{"formula": "CsSbH2Cl8", "sg": "P-1", "xc": "r²SCAN+rVV10", "m_e* at 5° from [11̄1] [m0]": 1.8, "m_e* at 6° from [11̄1̄] [m0]": 2.3, "m_e* at 15° from [110] [m0]": 7.7}
{"formula": "LiCe(CN₂)₂", "sg": "#11", "xc": "r²SCAN", "electron effective mass along the b axis [m0]": 38, "electron effective mass at 7° from the normal to the ab plane [m0]": 41}
{"formula": "potassium yttrium sulfate (KY(SO₄)₂)", "sg": "#147", "xc": "r²SCAN", "m_e* in the ab plane [m0]": 2.2, "effective electron mass in the c direction [m0]": 9.6}
{"formula": "Li5PaS5", "sg": "C2/m", "xc": "r²SCAN", "electron effective mass along the b axis [m0]": 3.7, "m_e* at 4° from [101̄] [m0]": 16, "m_e* at 25° from [101] [m0]": 26}
{"formula": "Sr3H5Cl", "sg": "Cmcm", "xc": "r²SCAN", "electron effective mass m_e* along the a direction [m0]": 0.94, "electron effective mass along the b axis [m0]": 1.1, "effective electron mass in the c direction [m0]": 1.2}
{"formula": "RhTeI", "sg": "P21/m", "xc": "r²SCAN+rVV10", "effective electron mass at 9° to the a* axis [m0]": 0.24, "effective mass m_n* for electrons 9° away from the c axis [m0]": 0.49, "electron effective mass along the b axis [m0]": 0.63}
{"formula": "Ag₃NbTe₂S₂", "sg": "#35", "xc": "r²SCAN+rVV10", "electron effective mass m_e* along the a direction [m0]": 0.73, "electron effective mass along the b axis [m0]": 1.5, "effective electron mass in the c direction [m0]": 1.9}
{"formula": "Cs₃TmBi₂Se₆", "sg": "#12", "xc": "r²SCAN+rVV10", "electron effective mass along a direction 2° from [100] [m0]": 0.31, "electron effective mass along the b axis [m0]": 0.35, "electron effective mass at 2° from the normal to the ab plane [m0]": 3.9}
{"formula": "C₁₂H₃₄Cl₂N₄O₂P₂Pt", "sg": "#2", "xc": "r²SCAN+rVV10", "m_e* at 5° from [101] [m0]": 1.5, "m_e* at 16° from [11̄1̄] [m0]": 3.7, "m_e* at 2° from [110] [m0]": 13}
{"formula": "K₃Mg₂Cl₆F", "sg": "#139", "xc": "r²SCAN+rVV10", "m_e* in the ab plane [m0]": 0.42, "effective electron mass in the c direction [m0]": 0.50}
{"formula": "Li₆NIBr₂", "sg": "#12", "xc": "r²SCAN", "effective electron mass at 3° to the a* axis [m0]": 0.36, "electron effective mass along the b axis [m0]": 0.41, "effective mass m_n* for electrons 3° away from the c axis [m0]": 0.42}
{"formula": "MnPO4", "sg": "Pnma", "xc": "r²SCAN+U", "electron effective mass along the b axis [m0]": 1.9, "effective electron mass in the c direction [m0]": 2.4, "electron effective mass m_e* along the a direction [m0]": 2.7}
{"formula": "FrRa₂Ni₂F₉", "sg": "#160", "xc": "r²SCAN+U", "m_e* in the ab plane [m0]": 8.7}
{"formula": "YSbBr₆", "sg": "#5", "xc": "r²SCAN+rVV10", "m_e* at 3° from [101] [m0]": 0.75, "electron effective mass along the b axis [m0]": 3.5, "electron effective mass along [101̄] [m0]": 4.7}
{"formula": "CdI2-type germanium diiodide", "xc": "r²SCAN+rVV10", "m_e* in the ab plane [m0]": 0.25, "effective electron mass in the c direction [m0]": 1.6}
{"formula": "Li₃CuS₂", "sg": "#72", "xc": "r²SCAN", "electron effective mass m_e* along the a direction [m0]": 0.36, "effective electron mass in the c direction [m0]": 0.39, "electron effective mass along the b axis [m0]": 0.41}
{"formula": "Cs₂UF₆", "sg": "#71", "xc": "r²SCAN+U", "electron effective mass m_e* along the a direction [m0]": 14}
{"formula": "(H3O)PF6", "sg": "P-1", "xc": "r²SCAN+rVV10", "m_e* at 18° from [111̄] [m0]": 0.56, "m_e* at 13° from [011] [m0]": 0.59, "m_e* at 32° from [11̄0] [m0]": 0.64}
{"formula": "NiFe(PO₄)₂", "sg": "#11", "xc": "r²SCAN+U", "electron effective mass along the b axis [m0]": 0.69, "effective electron mass in the c direction [m0]": 6.7}
{"formula": "RbAgNpBr₆", "sg": "#163", "xc": "r²SCAN+rVV10", "m_e* in the ab plane [m0]": 25, "effective electron mass in the c direction [m0]": 13}
{"formula": "C₁₂H₉CdN₃O₄", "sg": "#2", "xc": "r²SCAN+rVV10", "effective mass m_n* for electrons 3° away from the c axis [m0]": 1.9, "m_e* at 7° from [110] [m0]": 7.8}
{"formula": "Li₇Ba₂CuN₄", "sg": "#44", "xc": "r²SCAN", "electron effective mass m_e* along the a direction [m0]": 0.30, "electron effective mass along the b axis [m0]": 0.67, "effective electron mass in the c direction [m0]": 2.9}
{"formula": "CuPS₄", "sg": "#15", "xc": "r²SCAN+rVV10", "electron effective mass m_e* along the a direction [m0]": 0.87, "electron effective mass along the b axis [m0]": 1.7, "out-of-plane (⊥ ab) electron effective mass m* [m0]": 6.2}
{"formula": "Ba₃Mn₂PtO₉", "sg": "#166", "xc": "r²SCAN+U", "m_e* in the ab plane [m0]": 2.1, "effective electron mass in the c direction [m0]": 14}
{"formula": "K2CrO3", "sg": "C2/c", "xc": "r²SCAN+U", "effective mass m_n* for electrons 2° away from the c axis [m0]": 3.8, "electron effective mass along the b axis [m0]": 11}
{"formula": "CuCdVO₄", "sg": "#63", "xc": "r²SCAN", "effective electron mass in the c direction [m0]": 3.6, "electron effective mass m_e* along the a direction [m0]": 13, "electron effective mass along the b axis [m0]": 29}
{"formula": "NaSrBi", "sg": "P-62m", "xc": "r²SCAN+rVV10", "m_e* in the ab plane [m0]": 0.10, "effective electron mass in the c direction [m0]": 0.085}
{"formula": "CaSn(AsO₄)₂", "sg": "#12", "xc": "r²SCAN", "electron effective mass along the b axis [m0]": 0.36, "effective electron mass at 10° to the a* axis [m0]": 0.50, "effective mass m_n* for electrons 10° away from the c axis [m0]": 0.61}
{"formula": "orthorhombic germanium disulfide", "sg": "#43", "xc": "r²SCAN+rVV10", "electron effective mass m_e* along the a direction [m0]": 1.6, "electron effective mass along the b axis [m0]": 1.8, "effective electron mass in the c direction [m0]": 2.5}
{"formula": "Fr₂K₄Zn₂O₅", "sg": "#12", "xc": "r²SCAN", "m_e* at 4° from [101̄] [m0]": 0.33, "electron effective mass along the b axis [m0]": 0.39, "m_e* at 4° from [101] [m0]": 0.45}
{"formula": "RbLiFe₂I₈", "sg": "#147", "xc": "r²SCAN+U+rVV10", "m_e* in the ab plane [m0]": 8.6, "effective electron mass in the c direction [m0]": 27}
{"formula": "Ca₂IClF₂", "sg": "#99", "xc": "r²SCAN+rVV10", "m_e* in the ab plane [m0]": 0.75, "effective electron mass in the c direction [m0]": 0.66}